Simulation summary

formula	case	method	remark	a_iso(⁶⁷Zn) [MHz]	⁶⁷Zn hyperfine coupling A_xx (smallest-magnitude principal value) [MHz]	⁶⁷Zn hyperfine tensor eigenvalue of second-largest magnitude [MHz]	principal value of A(⁶⁷Zn) with the largest magnitude [MHz]
amorphous ternary oxide containing gallium and zinc in a mole ratio of 1 to 2	Zn atom (neighbours O at 1.92, 1.93 and 1.93 Å; nearest metal Zn at 2.91 Å; 2.05 Å from the defect) at an O vacancy (charge +1; the missing O was bonded to 4 Zn; nearest metals Zn at 1.8 Å, Zn at 2.0 Å, Zn at 2.1 Å, Ga at 2.9 Å and Zn at 3.0 Å)	LAK on r2SCAN geometries	not checked against measurements; a learned potential made the glass; the isotropic part lacks core polarization; this form is never the stable one in HSE06	45.7	41.4	42.1	53.5
amorphous In-Zn oxide (In:Zn = 1:1)	Zn atom (neighbours O at 1.84, 1.89 and 2.01 Å; nearest metal Zn at 2.82 Å; 2.4 Å from the defect) at an O vacancy (charge +1; the missing O was bonded to 1 In and 3 Zn; nearest metals In at 1.7 Å, Zn at 2.2 Å, Zn at 2.4 Å, Zn at 2.9 Å and Zn at 3.3 Å)	DFT (r2SCAN)	not checked against measurements; a learned potential made the glass; it may ionize in a larger cell; the isotropic part lacks core polarization; this form is never the stable one in HSE06	8.2	1.6	6.6	16.3
amorphous-phase InGaZnO4	Zn atom (neighbours O at 1.90, 1.94, 2.10 and 2.17 Å; nearest metal Zn at 2.65 Å; 2.21 Å from the defect) at an O vacancy (charge +1; the missing O was bonded to 1 In, 1 Ga and 2 Zn; nearest metals Ga at 1.9 Å, Zn at 2.2 Å, Zn at 2.3 Å, In at 2.5 Å and Zn at 3.3 Å)	HSE06 on r2SCAN geometries	not checked against measurements; a learned potential made the glass; it may ionize in a larger cell; the isotropic part lacks core polarization; this form is never the stable one in HSE06	20.0	17.2	20.0	22.8
a-In–Ga–Zn–O with cation ratio In:Ga:Zn = 1:3:6	Zn atom (neighbours O at 1.91, 1.94, 1.96 and 2.02 Å; nearest metal Zn at 2.91 Å; 3.95 Å from the defect) at interstitial H (charge 0; as H on metal; nearest metals Zn at 1.7 Å, Zn at 1.7 Å, Zn at 2.6 Å, Zn at 3.3 Å and Ga at 3.4 Å)	HSE06 on r2SCAN geometries	a learned potential made the glass; the structure isn't a minimum in HSE06; the isotropic part lacks core polarization; this form is never the stable one in HSE06	-20.5	-16.9	-20.5	-24.0
amorphous In-Ga-Zn oxide (In:Ga:Zn = 3:1:2)	Zn atom (neighbours O at 1.85, 1.88 and 1.93 Å; nearest metal Ga at 2.78 Å; 2.17 Å from the defect) at an O vacancy (charge +1; the missing O was bonded to 1 In and 2 Zn; nearest metals In at 2.0 Å, Zn at 2.1 Å, Zn at 2.2 Å, In at 3.3 Å and Ga at 3.5 Å)	LAK on r2SCAN geometries	not checked against measurements; a learned potential made the glass; the isotropic part lacks core polarization; this form is never the stable one in HSE06	3.3	1.1	-1.5	10.4
amorphous ternary oxide containing gallium and zinc in a mole ratio of 1 to 5	Zn atom (neighbours O at 1.86, 1.99, 2.05 and 2.11 Å; nearest metal Zn at 2.82 Å; 3.46 Å from the defect) at an O vacancy holding two H (charge +1; as two H on metals; the missing O was bonded to 2 Ga and 1 Zn; nearest metals Ga at 1.7 Å, Zn at 1.8 Å, Ga at 2.9 Å, Zn at 3.5 Å and Zn at 3.5 Å)	DFT (r2SCAN)	a learned potential made the glass; the isotropic part lacks core polarization; this form is never the stable one in HSE06	0.0	-0.9	-1.2	2.0
a-In–Ga–Zn–O with cation ratio In:Ga:Zn = 1:3:2	Zn atom (neighbours O at 1.93, 2.05 and 2.08 Å; nearest metal Zn at 2.82 Å; 2.65 Å from the defect) with the most spin in its sphere at an O vacancy holding one H (charge 0; as H on metal; the missing O was bonded to 2 Ga and 1 Zn; nearest metals Ga at 1.8 Å, Ga at 1.9 Å, Zn at 2.6 Å, Ga at 3.5 Å and Zn at 3.6 Å)	LAK on r2SCAN geometries	not checked against measurements; a learned potential made the glass; the isotropic part lacks core polarization; this form is never the stable one in HSE06	438	426	428	459
amorphous ternary oxide containing indium and zinc in a mole ratio of 1 to 3	Zn atom (neighbours O at 2.06, 2.06, 2.07, 2.11 and 2.12 Å; H at 2.13 Å; nearest metal Zn at 2.77 Å; 2.13 Å from the defect) at interstitial H (charge 0; as H on metal; nearest metals Zn at 1.7 Å, Zn at 2.1 Å, Zn at 2.8 Å, Zn at 3.0 Å and Zn at 3.1 Å)	DFT (r2SCAN)	a learned potential made the glass; the structure isn't a minimum in HSE06; the isotropic part lacks core polarization; this form is never the stable one in HSE06	-19.1	-15.8	-19.5	-21.9
amorphous In-Zn oxide (In:Zn = 1:2)	Zn atom (neighbours O at 1.91, 1.94 and 1.94 Å; nearest metal In at 2.99 Å; 2.21 Å from the defect) at an O vacancy (charge +1; the missing O was bonded to 2 In and 2 Zn; nearest metals In at 1.7 Å, Zn at 2.2 Å, Zn at 2.5 Å, In at 2.6 Å and Zn at 2.9 Å)	HSE06 on r2SCAN geometries	not checked against measurements; a learned potential made the glass; it may ionize in a larger cell; the isotropic part lacks core polarization; this form is never the stable one in HSE06	56.3	48.2	51.4	69.2
a-In–Ga–Zn–O with cation ratio In:Ga:Zn = 5:1:6	Zn atom (neighbours O at 1.95, 1.96 and 1.97 Å; H at 1.75 and 1.85 Å; nearest metal Zn at 3.01 Å; 1.75 Å from the defect) at an O vacancy holding two H (charge +1; as two H on metals; the missing O was bonded to 4 Zn; nearest metals Zn at 1.8 Å, Zn at 1.9 Å, Zn at 1.9 Å, Zn at 2.1 Å and Ga at 3.5 Å)	HSE06 on r2SCAN geometries	a learned potential made the glass; the structure isn't a minimum in HSE06; the isotropic part lacks core polarization; this form is never the stable one in HSE06	-49.4	-34.4	-55.0	-58.9
a-In–Ga–Zn–O with cation ratio In:Ga:Zn = 1:1:4	Zn atom (neighbours O at 1.95, 2.10, 2.15, 2.16 and 2.19 Å; nearest metal Zn at 2.67 Å; 4.4 Å from the defect) at interstitial H (charge 0; as H on metal; nearest metals Zn at 1.7 Å, Zn at 1.7 Å, Zn at 3.3 Å, Ga at 3.4 Å and In at 3.5 Å)	LAK on r2SCAN geometries	a learned potential made the glass; the structure isn't a minimum in HSE06; the isotropic part lacks core polarization; this form is never the stable one in HSE06	-12.6	-11.5	-11.9	-14.5
amorphous Ga-Zn oxide (Ga:Zn = 1:1)	Zn atom (neighbours O at 1.92, 1.98, 2.05 and 2.17 Å; nearest metal Ga at 2.82 Å; 2.34 Å from the defect) at an O vacancy holding one H (charge 0; as H on metal; the missing O was bonded to 1 Ga and 2 Zn; nearest metals Ga at 1.6 Å, Zn at 1.7 Å, Zn at 2.3 Å, Ga at 3.2 Å and Ga at 3.4 Å)	LAK on r2SCAN geometries	not checked against measurements; a learned potential made the glass; the isotropic part lacks core polarization; this form is never the stable one in HSE06	-5.0	-3.6	-5.7	-5.9
amorphous ternary oxide containing gallium and zinc in a mole ratio of 2 to 1	Zn atom (neighbours O at 1.89, 1.96 and 2.19 Å; nearest metal Ga at 2.52 Å; 4.31 Å from the defect) with the most spin in its sphere at an O vacancy holding one H (charge 0; as H on metal; the missing O was bonded to 3 Ga; nearest metals Ga at 1.5 Å, Ga at 2.0 Å, Ga at 2.7 Å, Zn at 2.8 Å and Zn at 3.4 Å)	HSE06 on r2SCAN geometries	not checked against measurements; a learned potential made the glass; the isotropic part lacks core polarization; this form is never the stable one in HSE06	545	531	533	569
amorphous ternary oxide containing gallium and zinc in a mole ratio of 5 to 1	Zn atom (neighbours O at 1.97, 1.98, 1.99, 2.20 and 2.33 Å; nearest metal Ga at 2.90 Å; 4.15 Å from the defect) at an O vacancy holding one H (charge 0; as H on metal; the missing O was bonded to 2 Ga and 1 Zn; nearest metals Ga at 1.7 Å, Ga at 1.8 Å, Zn at 2.4 Å, Ga at 2.9 Å and Ga at 3.1 Å)	HSE06 on r2SCAN geometries	not checked against measurements; a learned potential made the glass; the isotropic part lacks core polarization; this form is never the stable one in HSE06	8.2	7.5	7.7	9.3
amorphous ternary oxide containing indium and zinc in a mole ratio of 1 to 5	Zn atom (neighbours O at 1.93, 1.93, 2.03 and 2.04 Å; nearest metal Zn at 2.82 Å; 4.08 Å from the defect) at an O vacancy holding two H (charge +1; as two H on metals; the missing O was bonded to 4 Zn; nearest metals Zn at 1.8 Å, Zn at 1.9 Å, Zn at 2.3 Å, Zn at 2.4 Å and Zn at 3.1 Å)	LAK on r2SCAN geometries	a learned potential made the glass; the structure isn't a minimum in HSE06; the isotropic part lacks core polarization; this form is never the stable one in HSE06	-6.8	-2.2	-8.6	-9.5